First-principles data

crystal & symmetry & method & resistivity × MFP, worst axis [×10⁻¹⁶ Ω m²] \\
\hline
Ni3Zn2P & R-3m & DFT-r2SCAN & 15.7 \\